According to HSE06 on r2SCAN geometries, an H atom (neighbours Ga at 1.62 Å (which has 3 O), Zn at 1.73 Å (3 O); nearest O at 2.69 and 2.69 Å) at an O vacancy holding one H (charge +1; as H on metal; the missing O was bonded to 1 In, 1 Ga and 1 Zn; nearest metals Ga at 1.6 Å, Zn at 2.1 Å, In at 2.5 Å, Zn at 3.0 Å and In at 3.6 Å) in InGaZnO$_{4}$ in a low-density amorphous state at 5.24 g/cm³ (remark: such values missed their lab check, which had only other elements; a learned potential made the glass) has an electric quadrupole coupling constant C_Q of the ²H nucleus of 0.086 MHz and a quadrupole asymmetry parameter η of 0.22.
At the DD-PBE0 on HSE06 geometries level, B on Si's site next to Ge on Si's site in α-quartz SiO2 [P3221] (charge 0, spin 1/2, about C1 symmetry) shows a sum of B atomic spin populations of 0.00 electrons, a sum of Ge atomic spin populations of -0.01 electrons, a sum of O atomic spin populations of 1.01 electrons and a sum of Si atomic spin populations of 0.00 electrons.